AlB3N2P2 (Cm), (010) surface, 7.6 Å film by PBE+D3 → electron affinity 4.12 eV
Ag3CuSn2 (Immm, #71), (010) facet, 6.3 Å thin film by GGA-PBEsol (remark: doubtful) → density of states within about 0.2 eV of the Fermi level 0.397 states/eV per atom
Mo6IrCu (P4/mmm, #123), neutral copper-site vacancy (VCu), supercell of 32 atoms by GGA-PBE → mean outward shift of the defect site's first shell of neighbours -0.014 Å, largest shift of a host atom 0.021 Å
CdPd7Si4 (Cm, #8), far configuration by GGA-PBE (remark: doubtful: it includes the strain energy of another functional's geometry) → interaction energy of the pair (negative for attraction) -1.075 eV
K2Na3Br5 (I4/mmm, #139) by r²SCAN → lattice constant a 4.453 Å, lattice constant c 30.85 Å
bcc molybdenum, substitutional tungsten (WMo), substitution level 1/32 by GGA-PBE → substitution energy -0.01 eV
dimanganese phosphide (P-62m, #189), sulfur at the phosphorus position (SP) (site 1 of 2), substitution level 1/9 by GGA-PBE → lattice constant a 6.075 Å, lattice constant c 3.267 Å, mean distance from the doped site to its 9 nearest neighbours 2.435 Å, change in volume per atom 0.374 %
A7 antimony by GGA-PBE (remark: doubtful) → density of states within about 0.2 eV of the Fermi level 0.063 states/eV per atom
Sr6AlGaN6 (P-6) by GGA-PBE (remark: doubtful) → mean electronic relative permittivity 6.809, long-wavelength refractive index (mean over directions) 2.609
ZrHf3O8 (P2/m) by HSE06+D3(BJ) → calculated widest gap near the Fermi level 5.437 eV, calculated gap between filled and empty levels 5.437 eV
alpha-cristobalite silica, (001) facet, 7.1 Å thin film by GGA-PBE → electron affinity 4.55 eV [lab value: SiO2 (amorphous): electron affinity = 0.9 eV (298 K)]
VNbAs2Br2 (Cm, #8) by PET-OMat-S (machine-learned potential) (remark: doubtful: it includes the strain energy of another functional's geometry) → formation energy -0.41 eV/atom
WMoS2Se2 (Cm, #8), two-dimensional crystal, 1L nanosheet by PET-OMAD-S+D3(BJ) (machine-learned potential) → cleavage energy 0.88 J/m2
Ge5Si (P2_1, #4), boron at the silicon position (BSi), substitution level 1/4 by GGA-PBEsol (remark: doubtful) → substitution energy 0.85 eV
Mg2AsCl (R3m) by GGA-PBEsol → volume 25.9 Å³/atom
CsKHI (P4mm, #99), sulfur at the iodine position (SI), substitution level 1/8 by DFT-LDA → lattice constant a 4.512 Å, lattice constant c 7.373 Å, mean distance from the doped site to its 6 nearest neighbours 3.118 Å, change in volume per atom -3.348 %
SnPtS2Se2 (P-3m1) by PBE+D3(BJ) → lattice constant a 3.726 Å, lattice constant c 10.64 Å
ThPd2Si2 (I4/mmm), (100) surface, 4.2 Å film by r²SCAN → mean distance to the nearest neighbour 2.540 Å, distance between the film's outermost nuclei 2.320 Å, shortest distance between two atoms 2.446 Å
Zn6P3I2Br (P31m, #157) by PET-OMAD-S (machine-learned potential) → formation energy -0.34 eV/atom
YSc (P-6m2, #187), neutral scandium-site vacancy (VSc), (0001) biaxial strain ε = -2.4%, 36-atom cell, Y-rich limit by MACE-MPA-0 (machine-learned potential) → formation energy 1.70 eV
NiCo2Si6 (Immm, #71), (100) facet, 5.7 Å thin film by DFT-LDA → calculated band gap 0.00 eV
IrPd2NiGe2 (P-4m2, #115) by DFT-LDA → density of states within about 0.2 eV of the Fermi level 0.400 states/eV per atom
CaSn (Cmcm) by DFT-LDA (remark: doubtful) → mean Fermi velocity 3.830 10⁵ m/s
In4SbAs2P (P-42m, #111) by DFT-LDA → bulk modulus 58 GPa
CuSnO2 (P4mm, #99) by rev-vdW-DF2 → formation energy -0.96 eV/atom
bromellite (beryllium oxide), (10-10) facet, 14.0 Å thin film by GGA-PBE (remark: doubtful: it includes the strain energy of another functional's geometry) → surface energy 1.71 J/m2
Zn3S2Se (Cm, #8), neutral zinc-site vacancy (VZn) (site 5 of 6), relative to the pure elements, supercell of 36 atoms by GGA-PBEsol → formation energy 3.58 eV
lithium scandate (P4_12_12, #92) by r²SCAN → lattice constant a 5.595 Å, lattice constant c 6.588 Å, density 2.702 g/cm³, mean distance to the nearest neighbour 1.962 Å, shortest distance between two atoms 1.954 Å
orthorhombic dimolybdenum carbide, (001) facet, 7.8 Å thin film by GGA-PBE (remark: doubtful: it includes the strain energy of another functional's geometry) → surface energy 3.30 J/m2
AuMnSn (F-43m, #216), neutral manganese-site vacancy (VMn), supercell of 24 atoms by GGA-PBE → mean outward shift of the defect site's first shell of neighbours 0.031 Å, largest shift of a host atom 0.034 Å
NdMn6Si3Ge3 (P3m1, #156) by GGA-PBE → density of states within about 0.4 eV of the Fermi level 1.082 states/eV per atom, spin polarisation near the Fermi level 49.45 %, largest spin moment on one atom 2.769 μB, energy of mixing from NdMn6Ge6 and NdMn6Si6 in the P6/mmm structure 19.34 meV/atom
Ga2AlAs3 (Cmc21), (110) surface, 11.8 Å film by DFT-LDA (remark: doubtful: it includes the strain energy of another functional's geometry) → surface energy 0.76 J/m2